First-principles data

| compound | case | theory | remark | result |
|---|---|---|---|---|
| hydroxylated monoclinic HfO2(-111), with 2.3 terminal OH and 2.3 bridging OH per nm² | inhibitor layer of (dimethylamino)trimethylsilane (bound by SiMe3(NMe2) + H* → SiC3H9* + C2H7N), 1.31 nm² cell | r2SCAN+rVV10 | this method missed its lab check on layers' densities and losses | differential adsorption reaction energy per molecule, 0 → 0.8 molecules/nm² (negative = exothermic) -1.08 eV |
| bare TiN(100) | reaction [C2H3O2]* + Mo(CO)6 → [C2H3O2]Mo(CO)5* + CO at a full inhibitor layer of acetic acid (bound by AcOH → C2H3O2* + ½ H2; 5.6 per nm²), less one molecule per cell,, 1.78 nm² cell, gas at 10 Pa | transition-state theory on optB88-vdW//r2SCAN+rVV10 | not checked against measurements; an upper limit; other bonds change too; with estimated vibrations | base-10 logarithm of the reverse rate coefficient in s⁻¹ at 250 °C 9.9 |
| methylated amorphous SiO2 (a model of SiOCH), with 2.8 Si-CH3 and 1.4 OH per nm², carrying the product of O-H* + Mo(C6H6)2 → O-Mo(C6H6)(C6H6·H)* | reaction Mo(C6H6)(C6H6·H)* + H2 → MoH(C6H6)* + C6H6·H2, 1.45 nm² supercell, gas pressure 10 Pa | transition-state theory on rev-vdW-DF2//r2SCAN+rVV10 | not checked against measurements; a lower path may exist; one patch of a glass that a learned potential made; the slab may have a lower form; with estimated vibrations | log10 of the site-normalized net reaction rate in s⁻¹ at 150 °C, with competing channels neglected -7.6; log10 of the site-normalized net reaction rate in s⁻¹ at 250 °C, with competing channels neglected -5.7; log10 of the site-normalized net reaction rate in s⁻¹ at 350 °C, with competing channels neglected -4.4; log10 of the site-normalized net reaction rate in s⁻¹ at 450 °C, with competing channels neglected -3.4 |
| clean W(110) surface | HfCl4 adsorbed on a full inhibitor layer of benzenethiol (bound by PhSH → C6H5S* + ½ H2; 2.0 per nm²), less one molecule per cell,, surface cell area 1.48 nm² | r2SCAN+rVV10 | - | d(Cl_ads–W_surf), shortest 2.57 Å; d(Hf_ads–W_surf), shortest 2.79 Å; precursor Hf height above the top non-hydrogen atom of the undisturbed layer 0.2 Å; total Bader charge of the adsorbed molecule -0.84 e |
| Ru(0001) with a (2×2) overlayer of 0.25 ML O in hcp hollow sites | tetrakis(dimethylamido)hafnium adsorbed on a full inhibitor layer of (dimethylamino)trimethylsilane (bound by SiMe3(NMe2) → SiC3H9* + C2H6N*; 1.1 per nm²), less one molecule per cell,, surface cell area 1.76 nm² | r2SCAN+rVV10 | not checked against measurements | molecular ΔE_ads (negative for binding) -2.97 eV |